Computed values

* TaMnSi2 (space group P21/m), no spin: r²SCAN E_f -0.14 eV per atom
* AlC (space group R-3m): r2SCAN+rVV10 E_f -0.03 eV per atom
* RuCrBaH7 (space group P4_2/mmc): a test of r2SCAN's magnetic order (no splitting calculated) (remark: not an altermagnet) mean AM spin splitting at the HSE06 level 0.000 eV
* NiAs-type magnesium telluride, compare: structure: PBEsol against the same structure relaxed again ΔE (PBEsol) with respect to the trial's reported lower-lying structure -17 meV atom⁻¹
* Be3Sb2P4 (space group P-3m1): r2SCAN+rVV10 E_f -0.09 eV per atom
* ScGa2N3 (space group C2/m), no spin: r²SCAN average volume per atom 10.1 Å^3/atom
* Al3MnCa2(11-20) slab (space group P6_3/mmc): r²SCAN surface energy γ 1.08 J/m²
* Dy2Mn3Si (space group R-3m): r²SCAN shear modulus 50 GPa, modulus of elasticity 121 GPa
* MoTiO4F2 (space group Pm): r2SCAN+rVV10 shear modulus 50 GPa, modulus of elasticity 118 GPa
* IrBa2NaO6 (space group Fm-3m): r²SCAN average volume per atom 14.2 Å^3/atom
* Rb3PdO2 (space group P41212): r²SCAN density 4.40 g cm⁻³, energy above the convex hull of competing phases 8 meV atom⁻¹, atomisation energy per atom 2.99 eV per atom
* SnHgBaTe4(1 3 1) slab (space group Fdd2): r2SCAN+rVV10 (remark: may be polar) surface energy γ 0.41 J/m²